Relaxed structures from a DFT study of Al on La's site in La2O3 (P-3m1)

They can include metastable forms, forms that only their symmetry keeps from distorting, and reference structures, such as a clean host or a free molecule. Many lattices were held, and may come from another functional. Learned potentials proposed many of the starting structures, and made any amorphous part.

A supercell with the defect (1 Al, 27 La and 42 O atoms, charge +1, net moment 1 μB), relaxed in HSE06:
70
Lattice="9.8381 -3.408 0 1.9676 -10.224 -6.127 -1.9676 10.224 -6.127" pbc="T T T"
O 9.835 -3.498 -12.122
La 5.878 -1.161 -10.757
La 7.935 -4.561 -10.711
La 1.945 -1.157 -10.721
La -0.009 2.209 -10.707
O 5.896 1.121 -10.139
O 9.812 -5.804 -10.002
O 3.94 -2.322 -10.013
O 7.83 -2.316 -10.028
O 2.004 1.116 -10.005
O 3.919 -4.607 -8.254
O 5.877 -1.124 -8.279
O -0.007 2.272 -8.264
O 3.936 2.324 -8.276
O 7.888 2.277 -8.341
O 9.413 -8.199 -8.166
O 7.899 -4.579 -8.226
O 1.907 -1.175 -8.201
O 6.362 -8.114 -8.143
La 9.823 -5.81 -7.657
La 5.89 -5.705 -7.667
La 3.915 -2.306 -7.653
La 5.909 1.151 -7.722
La 0.045 4.571 -7.684
La 3.97 4.626 -7.703
La 1.881 -5.737 -7.612
La 7.857 -2.262 -7.649
La 1.971 1.127 -7.65
O 4.11 -6.944 -6.213
O 1.856 -3.548 -6.215
O 5.919 3.528 -6.19
O 3.923 7.054 -6.244
O 5.909 -3.38 -6.12
O 3.908 0.055 -6.146
O 7.85 0.057 -6.143
O 1.956 3.476 -6.075
O -0.031 6.784 -6.108
O 5.568 -10.45 -6.038
O 10.152 -10.411 -6.003
O 7.896 -6.696 -5.999
O -0.013 0.127 -5.948
La 3.912 2.344 -4.778
La 7.901 2.27 -4.764
La 5.861 -1.07 -4.737
La 5.868 -7.984 -4.616
La 9.892 -8.031 -4.643
La 3.974 -4.507 -4.601
La 7.873 -4.374 -4.583
La 1.928 -1.068 -4.63
La 0.017 2.287 -4.585
La 1.916 5.671 -4.579
O 9.788 -5.695 -4.053
O 5.877 1.22 -4.143
O 2.051 -5.68 -3.955
O 5.936 -5.664 -3.989
O 3.951 -2.216 -4.004
O 7.778 -2.139 -3.92
O 2.076 1.219 -3.924
O 3.923 4.542 -3.945
O -0.071 4.593 -3.886
O 1.925 -1.117 -2.259
Al 5.893 1.177 -2.336
O 3.974 -4.462 -2.191
O 7.881 -4.415 -2.202
O 5.862 -0.614 -2.157
O 0.053 2.227 -2.175
La 9.807 -5.643 -1.587
La 3.955 -2.133 -1.533
La 7.815 -2.098 -1.498
La 2.102 1.132 -1.503

A supercell with the defect (1 Al, 27 La and 42 O atoms, charge +1, net moment 1 μB), relaxed in PBEsol:
70
Lattice="9.8381 -3.408 0 1.9676 -10.224 -6.127 -1.9676 10.224 -6.127" pbc="T T T"
O 9.846 -3.483 -12.117
La 5.863 -1.162 -10.756
La 7.93 -4.548 -10.728
La 1.937 -1.148 -10.707
La -0.004 2.236 -10.714
O 5.902 1.132 -10.151
O 7.834 -2.285 -10.052
O 9.815 -5.802 -10.008
O 3.927 -2.334 -10.018
O 1.994 1.143 -10.026
O 3.928 -4.62 -8.256
O 7.895 -4.541 -8.308
O 5.863 -1.128 -8.3
O -0.002 2.276 -8.293
O 3.945 2.323 -8.292
O 7.866 2.278 -8.341
O 6.317 -8.16 -8.248
O 9.427 -8.211 -8.185
O 1.893 -1.164 -8.238
La 3.899 -2.323 -7.659
La 7.852 -2.26 -7.666
La 1.976 1.129 -7.652
La 5.899 1.149 -7.721
La 0.019 4.572 -7.687
La 3.948 4.621 -7.664
La 9.756 -5.814 -7.625
La 1.893 -5.719 -7.633
La 5.964 -5.736 -7.642
O 4.143 -6.944 -6.197
O 1.838 -3.523 -6.234
O 7.865 0.018 -6.173
O 3.892 0.051 -6.158
O 5.925 3.477 -6.16
O 3.92 7.03 -6.236
O 5.899 -3.363 -6.129
O 1.96 3.458 -6.083
O -0.069 6.791 -6.12
O 5.597 -10.466 -6.011
O 10.165 -10.403 -6.018
O 7.837 -6.455 -5.982
O -0.002 0.104 -5.979
La 5.888 -1.125 -4.763
La 3.928 2.323 -4.751
La 7.896 2.274 -4.77
La 5.913 -7.9 -4.628
La 9.852 -7.947 -4.643
La 3.963 -4.5 -4.589
La 7.891 -4.492 -4.594
La 1.951 -1.059 -4.615
La 0.004 2.269 -4.594
La 1.931 5.646 -4.565
O 5.902 1.161 -4.167
O 2.018 -5.657 -3.966
O 9.876 -5.671 -3.956
O 3.963 -2.22 -3.988
O 3.938 4.531 -3.956
O 5.878 -5.636 -3.91
O 7.789 -2.155 -3.91
O 2.05 1.213 -3.929
O -0.066 4.58 -3.899
Al 5.896 1.15 -2.347
O 3.941 -4.462 -2.172
O 7.883 -4.454 -2.158
O 1.965 -1.094 -2.225
O 0.057 2.232 -2.17
O 5.877 -0.645 -2.117
La 9.84 -5.646 -1.553
La 3.963 -2.155 -1.527
La 7.825 -2.141 -1.519
La 2.098 1.146 -1.512

A supercell with the defect (1 Al, 27 La and 42 O atoms, charge +1, net moment 1 μB), relaxed in RPBE:
70
Lattice="9.8381 -3.408 0 1.9676 -10.224 -6.127 -1.9676 10.224 -6.127" pbc="T T T"
O 9.847 -3.472 -12.171
La 5.872 -1.148 -10.791
La 7.913 -4.552 -10.745
La 1.94 -1.15 -10.715
La 0.005 2.249 -10.729
O 5.897 1.135 -10.181
O 7.84 -2.294 -10.077
O 9.818 -5.807 -10.009
O 3.93 -2.328 -10.039
O 1.983 1.147 -10.045
O 3.942 -4.611 -8.255
O 7.895 -4.545 -8.303
O 5.874 -1.12 -8.313
O -0.006 2.287 -8.298
O 3.941 2.314 -8.307
O 7.861 2.28 -8.349
O 6.324 -8.171 -8.159
O 1.903 -1.154 -8.233
O 9.433 -8.215 -8.086
La 3.913 -2.313 -7.661
La 7.855 -2.264 -7.67
La 1.968 1.141 -7.65
La 5.895 1.153 -7.728
La 0.016 4.582 -7.694
La 3.935 4.608 -7.668
La 9.768 -5.794 -7.614
La 1.923 -5.716 -7.622
La 5.963 -5.737 -7.635
O 4.074 -6.91 -6.2
O 1.891 -3.48 -6.212
O 7.867 0.026 -6.153
O 3.92 6.951 -6.2
O 5.914 -3.359 -6.14
O 3.927 0.058 -6.148
O 5.919 3.443 -6.15
O 1.961 3.453 -6.101
O -0.054 6.8 -6.131
O 5.615 -10.436 -5.999
O 10.117 -10.381 -5.996
O 7.849 -6.488 -5.97
O -0.004 0.102 -6.014
La 5.899 -1.116 -4.759
La 7.895 2.269 -4.772
La 5.916 -7.913 -4.666
La 9.835 -7.945 -4.683
La 3.943 2.307 -4.747
La 3.955 -4.497 -4.616
La 7.884 -4.492 -4.603
La 1.963 -1.072 -4.633
La 0.006 2.277 -4.603
La 1.95 5.654 -4.588
O 5.915 1.159 -4.092
O 9.881 -5.663 -3.975
O 2.012 -5.649 -3.988
O 3.984 -2.209 -3.981
O 5.871 -5.643 -3.938
O 7.792 -2.157 -3.903
O 2.053 1.214 -3.931
O 3.942 4.511 -3.949
O -0.062 4.587 -3.897
Al 5.905 1.145 -2.267
O 3.938 -4.46 -2.174
O 7.878 -4.469 -2.157
O 1.974 -1.103 -2.222
O 0.05 2.237 -2.159
O 5.891 -0.648 -2.021
La 9.846 -5.646 -1.557
La 3.964 -2.161 -1.518
La 7.842 -2.165 -1.506
La 2.082 1.138 -1.5

A supercell with the defect (1 Al, 27 La and 42 O atoms, charge +1, net moment 1 μB), relaxed in r2SCAN:
70
Lattice="9.8381 -3.408 0 1.9676 -10.224 -6.127 -1.9676 10.224 -6.127" pbc="T T T"
O 9.838 -3.481 -12.177
La 5.883 -1.154 -10.788
La 7.914 -4.557 -10.724
La 1.943 -1.164 -10.721
La -0.003 2.229 -10.72
O 5.889 1.122 -10.159
O 9.802 -5.798 -9.997
O 3.941 -2.323 -10.029
O 7.835 -2.317 -10.043
O 2.003 1.121 -10.026
O 7.879 2.279 -8.36
O 3.926 -4.601 -8.263
O 5.883 -1.121 -8.301
O -0.011 2.286 -8.263
O 3.937 2.324 -8.289
O 7.896 -4.569 -8.235
O 1.911 -1.17 -8.204
O 9.449 -8.204 -8.128
O 6.41 -8.12 -7.975
La 3.923 -2.304 -7.651
La 1.966 1.135 -7.661
La 5.906 1.152 -7.73
La 0.03 4.586 -7.681
La 3.95 4.625 -7.705
La 9.815 -5.8 -7.639
La 1.907 -5.741 -7.61
La 5.902 -5.699 -7.641
La 7.854 -2.26 -7.649
O 4.038 -6.913 -6.212
O 1.904 -3.511 -6.194
O 5.92 3.49 -6.178
O 3.929 6.969 -6.211
O 5.91 -3.38 -6.137
O 3.936 0.063 -6.144
O 7.827 0.066 -6.129
O 1.968 3.47 -6.092
O -0.048 6.804 -6.122
O 5.577 -10.453 -6.032
O 10.131 -10.407 -5.998
O 7.883 -6.658 -5.987
O 0.004 0.124 -5.974
La 3.924 2.34 -4.82
La 5.882 -7.976 -4.662
La 9.872 -8.03 -4.681
La 1.941 -1.073 -4.652
La 5.873 -1.056 -4.727
La 7.887 2.269 -4.748
La 3.951 -4.497 -4.621
La 7.858 -4.402 -4.603
La 0.025 2.283 -4.599
La 1.937 5.671 -4.594
O 9.797 -5.694 -4.071
O 5.858 1.229 -4.062
O 2.035 -5.67 -3.961
O 5.907 -5.661 -3.996
O 3.967 -2.201 -3.996
O 7.785 -2.147 -3.926
O 2.099 1.226 -3.914
O 3.931 4.513 -3.929
O -0.062 4.586 -3.9
O 1.929 -1.121 -2.267
Al 5.921 1.17 -2.257
O 3.955 -4.453 -2.189
O 7.877 -4.435 -2.21
O 0.052 2.222 -2.183
O 5.884 -0.624 -2.094
La 9.814 -5.649 -1.583
La 3.954 -2.135 -1.526
La 7.834 -2.123 -1.491
La 2.086 1.122 -1.488
